Computed values

LDA run on indium antimonide, substitutional Sn impurity at the Sb site, 1 of 16 replaced (remark: doubtful: it includes the strain energy of another functional's geometry) finished: energy of substitution = 0.56 eV
LDA run on GeSSe, substitutional As impurity at the Se site in a sheet, 1 of 12 replaced (remark: doubtful: it includes the strain energy of another functional's geometry) finished: energy of substitution = 1.08 eV
r2SCAN+rVV10 run on GeSi2 (P3m1), substitutional As impurity at the Si site (next to 4 Si), 1 of 36 replaced finished: energy of substitution = 0.51 eV
SCAN run on Al3Ga2InN6 (P3m1), substitutional Cd impurity at the Ga site (site 2 of 2), 1 of 6 replaced (remark: doubtful: it includes the strain energy of another functional's geometry) finished: energy of substitution = 3.75 eV
rSCAN run on Ga2NP (R3m), substitutional S impurity at the N site, 1 of 7 replaced (remark: doubtful: it includes the strain energy of another functional's geometry) finished: energy of substitution = -0.99 eV
LDA run on magnesium aluminate (R3m), substitutional Hg impurity at the Al site (4-fold site), 1 of 8 replaced (remark: doubtful: it includes the strain energy of another functional's geometry) finished: energy of substitution = 8.11 eV
PBE run on ordered Cd0.5Zn0.5S (P-4m2), substitutional Ga impurity at the Cd site, 1 of 8 replaced finished: energy of substitution = 0.91 eV
PET-MAD-S 1.6+D3(BJ) (machine-learned potential) run on LiAgIn2Te4 (I-4), Cd substituting for Li, 1 in 4 finished: energy of substitution = 1.20 eV
PBEsol run on 2H-silicon carbide (P6_3mc), substitutional P impurity at the C site, 1 of 18 replaced finished: energy of substitution = 2.80 eV
PBE run on WS2, Mo substituting for W in a sheet, 1 in 12 finished: energy of substitution = -0.20 eV
r2SCAN run on lithium aluminide (I4_1/amd), substitutional Mg impurity at the Li site, doped at 1 in 16, biaxially strained by -0.75% in the (001) plane (remark: doubtful: it includes the strain energy of another functional's geometry) finished: energy of substitution = 0.93 eV
PBE+D3(BJ) run on CuAu-I ordered InGaAs2 (P-4m2), Ge substituting for In, 1 in 8 (remark: doubtful: it includes the strain energy of another functional's geometry) finished: energy of substitution = 0.91 eV
PET-OMat-S (machine-learned potential) run on C3Hf2Zr (Immm), substitutional N impurity at the C site (site 2 of 2), 1 of 15 replaced finished: energy of substitution = -2.31 eV
vdW-DF-cx run on CO4Si (C222_1), substitutional Ga impurity at the C site, 1 of 4 replaced (remark: doubtful: it includes the strain energy of another functional's geometry) finished: energy of substitution = 0.35 eV
MS2 run on ordered In0.5Ga0.5S (P-6m2), substitutional Sn impurity at the Ga site, 1 of 8 replaced (remark: doubtful: it includes the strain energy of another functional's geometry) finished: energy of substitution = 1.76 eV
r2SCAN run on B6P (R-3m), Si substituting for B (next to 5 B and 1 P), 1 in 24 finished: energy of substitution = 3.93 eV
LDA run on GeSc2Se2Te2 (R3m), Cl substituting for Se (3-fold site), 1 in 8 (remark: doubtful: it includes the strain energy of another functional's geometry) finished: energy of substitution = -0.84 eV
r2SCAN run on A15 niobium-germanium, substitutional As impurity at the Ge site, 1 of 8 replaced finished: energy of substitution = -0.40 eV
PET-OMAD-S (machine-learned potential) run on GeOsV6 (Pm-3), substitutional Sb impurity at the Ge site, 1 of 4 replaced finished: energy of substitution = 0.66 eV
PET-OMAD-S+D3(BJ) (machine-learned potential) run on carbon, substitutional As atom in a sheet, 1 of 54 replaced finished: energy of substitution = 4.13 eV
PBE run on Pb3S2Se (P-1), substitutional Br impurity at the S site (site 3 of 3), 1 of 12 replaced (remark: doubtful: it includes the strain energy of another functional's geometry) finished: energy of substitution = -0.23 eV
PET-MAD-S 1.6 (machine-learned potential) run on rutile ruthenium dioxide, substitutional W impurity at the Ru site, 1 of 8 replaced finished: energy of substitution = -3.18 eV
PBEsol run on Ga3InN6Sc2 (Pm), substitutional Al impurity at the Ga site (site 3 of 3), 1 of 6 replaced finished: energy of substitution = -2.14 eV
MACE-MPA-0 (machine-learned potential) run on Ru2Th (I4_1/amd), substitutional Pt impurity at the Ru site, doped at 1 in 16, biaxially strained by +1% in the (001) plane finished: energy of substitution = -1.34 eV